SrZnC2O6 [R-3, #148], S_O defect, site fraction 1/24
functional: HSE06
theoretical widest DOS gap near the Fermi level EF: 5.054 eV
theoretical E_LUMO − E_HOMO: 5.054 eV

RaB2PbO6 [R-3]
functional: HSE06
cell parameter a: 5.132 Å
lattice parameter c: 18.58 Å

La3GaO [P4/mmm, #123], (1 1 0) slab, film 10.7 angstroms in thickness
functional: rMS-RPBEl
work function φ: 2.55 eV

ordered Hf0.75Ti0.25Te2 [R-3m, #166], sheet, layer number N = 1
functional: rVV10
cleaving energy: 0.38 J/m²

V4Rh4Co [I4/mmm]
functional: SG4
electronic DOS in a window of about ±0.4 eV centered on the Fermi energy: 1.077 states/eV per atom

Rb2CaH4 [I4/mmm, #139]
functional: r²SCAN
theoretical band-gap energy: 3.77 eV

Cs2InCrI6 [Fm-3m, #225], (1 1 0) slab, film 8.3 angstroms in thickness
functional: PBEsol
remark: not the ground state
E_surf: 0.13 J/m²

V2Ru2Ga [Cmcm], (110) surface, 11.9 Å film
functional: MACE-MPA-0 (machine-learned potential)
E_surf: 2.45 J/m²

NaAgCd2In2S6 [Pm, #6]
functional: PBEsol
cell parameter a: 5.932 Å
lattice constant b: 4.073 Å
lattice parameter c: 12.44 Å
theoretical density: 4.298 g/cm3
average nearest-neighbor distance: 2.482 Å
conventional-cell β: 90.06 deg

InAlSe3 [Cc, #9], Ti_In defect, site fraction 1/6
functional: rVV10
theoretical widest DOS gap near the Fermi level EF: 0.653 eV
theoretical E_LUMO − E_HOMO: 0.000 eV

Ge2Bi2Se5 [P-3m1, #164], sheet, layer number N = 1
functional: r²SCAN+rVV10
average nearest-neighbor distance: 2.825 Å
separation of the outermost nuclei along the surface normal: 13.51 Å
cell parameter a: 4.055 Å

Au3In5Sb [Imm2], (010) surface, 20.9 Å film
functional: r²SCAN
electronic DOS in a window of about ±0.2 eV centered on the Fermi energy: 0.369 states/eV per atom

BeCd3SeTe3 [Cm, #8]
functional: HSE06
K0: 45 GPa

Ba2SrCl6 [P-62m]
functional: PET-OMat-S (machine-learned potential)
Hill-averaged shear modulus GH: 14.42 GPa
isotropic Young's modulus in the Voigt–Reuss–Hill (VRH) scheme: 37.88 GPa
stiffness matrix element C11: 54.01 GPa
stiffness matrix element C12: 29.67 GPa
stiffness matrix element C13: 22.40 GPa
stiffness matrix element C33: 49.28 GPa

FePtPdNi [R3m, #160], (11-20) slab, film 5.3 angstroms in thickness
functional: EAM (force field)
E_surf: 2.24 J/m²

La2YPt4Ga3 [C222, #21], neutral Y_La defect, pure-element reservoirs, 30-atom supercell
functional: HSE06
remark: doubtful: it includes the strain energy of another functional's geometry
formation energy: 0.05 eV